compound; space group; case; functional; quadrupole coupling eQVzz/h of ⁶⁹Ga [MHz]; field-gradient asymmetry η; net spin on the atom (in its Voronoi cell) [electrons]; net s spin on the atom (in its PAW sphere) [electrons]; net p spin on the atom (in its PAW sphere) [electrons]; net d spin on the atom (in its PAW sphere) [electrons]
wurtzite GaN; P63mc; Ni on Ga's site, charge -1, spin 1, about C1 symmetry, nucleus: Ga with 4 N at 1.90 to 1.96 Å, 3.21 Å from the atom with the most spin; HSE06; -14.3; 0.19; -0.001; -0.001; -0.001; 0.001